Simulation summary

HSE06-D3(BJ)//r2SCAN+rVV10 predicts that the reaction O-H* + TiCl4 → O-TiCl3* + HCl (first ligand exchange) on (-111) surface of monoclinic HfO2, hydroxylated with 2.3 terminal and 2.3 bridging OH plus 2.3 H2O per nm² (1.31 nm² supercell) (remark: r2SCAN+rVV10 missed its lab check on barriers; a lower path may exist; other bonds change too) has an Ea (from the adsorbed state) of 0.88 eV, an ETS relative to the separated reactants of -1.51 eV, an activation energy of the back reaction from an intermediate of 1.04 eV and an overall barrier for reaction and desorption, taken as the largest uphill energy difference from any earlier to any later state of 0.98 eV.
optB88-vdW//rev-vdW-DF2 predicts that the bond scission of adsorbed CH2CHCC that gives CHCHCC* and H* on rhodium (100) (remark: the same calculation in rev-vdW-DF2 missed its lab check) has a forward activation barrier from the adsorbed reactant of 0.47 eV.
HSE06 on r2SCAN+rVV10 geometries gives polar orthorhombic HfO2 (space group 29) with cation-site Sr at 6.25% and compensating O vacancies on 3.12% of the O sublattice ((111) film, +2% biaxial strain, one Hf30Sr2O62 SQS, lowest-barrier unconstrained switching path found, 32 f.u.) (remark: not checked against measurements; the polar phase is strongly distorted; the saddle is unconfirmed) a polarisation switching barrier of 32.1 meV per formula unit.
r2SCAN+rVV10 predicts that the reaction O-GaEt2* + H2 → O-GaHEt* + C2H6 (co-reactant's ligand exchange; following O-H* + GaEt3 → O-GaEt2* + C2H6; the grafted Ga is bonded to one O and one OH of the surface) on α-cristobalite SiO2(101) with a single-silanol density of 4.9 nm⁻² (1.63 nm² supercell) (remark: not checked against measurements) has an adsorption energy E_ads of the reactant (negative = exothermic) of -0.08 eV, an E(separated products) − E(separated reactants) of -0.38 eV, an energy change on going from infinitely separated reactants to surface-bound products, before any desorb of -0.64 eV and a desorption energy of the gas-phase product of 0.27 eV.
r2SCAN-D4//ωB97X-D3(BJ) gives gaseous MoCl4(NCMe) (name: (acetonitrile)tetrachloromolybdenum) (remark: not checked against measurements; the ion may have a lower form) an EA_adiab of 2.26 eV.
rev-vdW-DF2 gives the reaction Ni(Me-amd)2* → Ni(CH3NC(CH3)NCH2)(Me-amd)* + H* on Ni/Si-terminated NiSi(111) precovered with 7.8 Ni per nm² (1.54 nm² cell, Me-amd: N,N'-dimethylacetamidinate) (remark: the surface itself rearranges) a transition-state C–H bond length for the bond being broken of 1.58 Å, a rigid-slab imaginary frequency at the first-order saddle point, given as a positive number of 948 1/cm, a net charge on the adsorbate at the saddle point (Bader partitioning) of -1.04 e and a ZPVE correction to the forward barrier height of -0.12 eV.
LAK with a full core hole on r2SCAN geometries gives an O atom (of a hydroxyl; neighbours Ga at 1.91 Å (which has 4 O), Ga at 2.05 Å (6 O), Ga at 2.30 Å (6 O); H at 0.976 Å; 0.98 Å from the defect) at interstitial H (charge +1; as a hydroxyl; nearest metals Ga at 2.3 Å, Ga at 2.4 Å, Ga at 2.7 Å, Ga at 2.7 Å and Ga at 3.0 Å) in non-crystalline Ga2O3 (1 eV smearing, energy calibration from the experimental ZnO peak position) (remark: such values missed their lab check; a learned potential made the glass) an O K-edge absorption onset at a cross section of 0.25 Mb of 534.43 eV, an O K-edge XAS centroid (528–548 eV) of 539.72 eV, an O K-edge XAS peak position (1st of 2 peaks) of 536.2 eV and an absorption peak position E_peak at the O K edge (peak 2 of 2) of 540.8 eV.
harmonic transition-state theory on optB88-vdW//rev-vdW-DF2 predicts that the reaction Al(C2H5)3Cl* → Al(C2H5)3* + Cl* on Al-terminated D023-ZrAl3(110) (remark: the same calculation in rev-vdW-DF2 missed its lab check on barriers; only an estimate, as no saddle converged; further bonds break past the saddle) has a lg(k_fwd/s⁻¹) at 200 °C of 9.8, a lg(k_fwd/s⁻¹) at 300 °C of 10.4, a lg(k_fwd/s⁻¹) at 400 °C of 10.8 and a log10 of the reverse rate constant in s⁻¹ at 300 °C, per site at unit coverages of 8.6.